a single Ag adatom on Ru(0001) under 3% of biaxial tension | GGA-PBEsol (remark: not checked against measurements) | hopping barrier along the easiest diffusion direction: 0.085 eV
thermal AB-cycle ALD of Mo5Si3 (A = MoF6, B = Si2H6) on Si-terminated Mo5Si3(110), doses: 10 Pa for 2 s then 100 Pa for 10 s, with 5 s purges | a mean-field microkinetic model on RPBE//rev-vdW-DF2 (worse than guessing on published processes) (remark: this model missed its lab check; some by-products' volatility is assumed; saturation is unsure, as dense layers rebuild the surface; self-limited growth, off the film's composition) | net Mo growth per cycle at 300 °C: 1.1 atoms/nm² | net Si growth per cycle at 300 °C: 2.2 atoms/nm²
Br adsorbed on clean Rh(100), coverage 10.5 nm⁻², reaction HBr(g) → Br(surface) + 1/2 H2(g), 1.15 nm² cell | rev-vdW-DF2//r²SCAN+rVV10 (remark: r2SCAN+rVV10 missed its lab check; a rebuilt layer, which a real surface needn't reach; r2SCAN+rVV10's magnetism here may be an artefact) | integral reaction energy at this coverage, averaged from zero coverage: -1.11 eV
otherwise adsorbate-free GaSb(110) surface, reaction PHC(CH3)3* → PH* + H* + CH2C(CH3)2(g) (β-hydride elimination; the group's β H atom goes to a surface Sb atom that is three or more bonds from its site) at two bonded surface atoms (Ga-PHC(CH3)3 and Sb-H), 1.58 nm² cell | HSE06-D3(BJ)//r²SCAN+rVV10 (remark: not checked against measurements) | net reaction energy to the desorbed, separated products: 3.26 eV | ΔE_rxn (adsorbed products, before desorption): 2.83 eV | desorption energy of the gaseous product: 0.43 eV
monoclinic hafnium(IV) oxide in P2_1/c, complex formed by indium incorporated on the hafnium sublattice and an interstitial lithium atom (In_Hf–Li_i), charge +1, spin 1/2, about C1 symmetry, nucleus: Hf with 7 O at 2.05 to 2.24 Å, 3.56 Å from the atom with the most spin | PBEsol on HSE06 geometries (remark: the isotropic part lacks core polarization) | A_iso(¹⁷⁷Hf): -9.43 MHz | ¹⁷⁷Hf dipolar HFC A_dip (A∥ = A_iso + 2A_dip): -0.31 MHz
S_Sc substitutional defect at the Al3Sc(111)/Ti(0001) coincidence-lattice interface, one solute atom per 0.87 nm², matched at 1:4 surface cells, rotated by 0°, Ti strained by -1.6% and -1.6% | GGA-PBEsol (remark: the same calculation in r2SCAN missed its lab check; an idealized interface, with no sites tried inside the Ti; the conductor would break within itself first) | Δ(2γ_int) per solute atom in the Rice-Wang model, solute on the Ti fracture surface (negative = embrittling): -0.87 eV
the aqueous cleavage of the Ge-Ge bond of Ge(GeH3)2(OH)-GeH3 (a cluster model of germanium) by acid hydrolysis with H3O⁺, 3 further explicit waters, etchant at 1 mol/L, direct path with no adduct | r²SCAN-D4/SMD//B3LYP-D4 (remark: this method missed its lab check; the change with temperature is unreliable; probably too high, as the hydronium must stay beside the bond; ωB97M-V's barriers for Ge and SiGe are far above those from measured etch rates) | log10 of the pseudo-first-order Eyring rate constant per bond in s⁻¹ at 80 °C and 1 mol/L etchant: -12.8 | log10 of the pseudo-first-order Eyring rate constant per bond in s⁻¹ at 160 °C and 1 mol/L etchant: -9.9
Co(0001) (clean surface), N atom (bonded to N) of intact adsorbed N2, coverage 1.19 per nm² | PBEsol ΔSCF on r²SCAN+rVV10 geometries (remark: not checked against measurements) | N 1s XPS BE shift (ref. N bonded to N in N2 gas, adsorbate-free surface WF added): -5.97 eV
single H-for-Mo substitution 1.5 Å under the terminating Si plane of Mo3Si(110), H sits at the side of the vacancy, whose formation is included | r²SCAN+rVV10 on rescaled rev-vdW-DF2 geometries (remark: the same calculation in rev-vdW-DF2 missed its lab check on pure metals) | substitutional formation energy of H on the Mo site relative to ½ H2(g) and bulk Mo: 2.02 eV | solute segregation energy (zero at the corresponding site 4.1 Å deep, negative where this site is more stable): -0.22 eV
intermetallic Ru2Al3 in I4/mmm, vacancy-mediated tin diffusion, starting from Sn on Ru's site and a vacancy of Ru, whose lowest pair has Sn moved to Al's site | optB86b-vdW on r²SCAN geometries (remark: not checked against measurements; an upper bound; activation energies built on it missed their lab check) | activation energy for migration within the (001) plane: 3.43 eV | upper bound on the migration barrier for three-dimensional diffusion: 6.19 eV | peak energy of the highest impurity–vacancy exchange step, measured from the most strongly bound impurity–vacancy pair: 2.40 eV
amorphous multicomponent oxide with In, Ga and Zn cations in a mole ratio of 1:3:6, O atom (bonded to 1 Ga and 3 Zn at 1.87 to 2.04 Å), defect-free, quenched sample 7 | LAK on r²SCAN geometries (remark: such values missed their lab check; a learned potential made the glass) | ¹⁷O QCC (C_Q): -3.06 MHz
α-cristobalite SiO2(101) surface with 4.9 single silanol groups per nm², band of the Si-O stretch of OH bonded to Si (mixed with the bend of OH bonded to Si; motion of the slab's own bonds; 5 modes per cell) at the reacting site before the step O-H* + GaMe3 → O-GaMe2* + CH4, 1.6 nm² cell | r²SCAN+rVV10 (remark: not checked against measurements) | IIR per cell (E ⊥ surface): 370 km/mol
tantalum(IV) carbide (TaC) in Fm-3m, dissolved Fe, rich limits set by the pure elements or spontaneous vacancies, ignoring other compounds | PBEsol on r²SCAN geometries (remark: not checked against measurements) | equilibrium interstitial diffusion activation energy Q in the Ta-rich limit, measured from its lowest-energy site: 5.01 eV | equilibrium interstitial diffusion activation energy Q in the C-rich limit, measured from its lowest-energy site: 5.44 eV
O-doped SiGe (F-43m, 3.7×10²⁰ cm⁻³, 1.56% of Si sites substituted), ordered alloy, periodic array of neutral dopants, at the undoped r2SCAN lattice, site symmetry 3m, no spin-orbit coupling | LAK on r²SCAN geometries (remark: not checked against measurements; another form is close in energy, and other methods may prefer it; one dopant per cell can't show mixed charge states) | ratio of free-carrier concentration in the host bands to dopant concentration: 0.00
Ta in Im-3m, interstitial S, most stable site, S next to 6 Ta | r²SCAN | energy quantum of the softest of the three localised sulfur vibrations with the host held fixed: 46 meV | second-lowest of the three local vibrational mode energies of S (host atoms fixed): 46 meV | ħω_max of the three S modes (fixed host): 69 meV
amorphous In-Ga-Zn oxide (In:Ga:Zn = 3:1:1), O atom (bonded to 2 In and 1 Zn; 2.82 Å from the defect) at an O vacancy (charge +2; the missing O was bonded to 3 In; nearest metals In at 2.2 Å, In at 2.5 Å, In at 3.1 Å, Ga at 3.5 Å and In at 3.5 Å) | LAK on r²SCAN geometries (remark: such values missed their lab check; a learned potential made the glass) | ¹⁷O QCC (C_Q): -5.38 MHz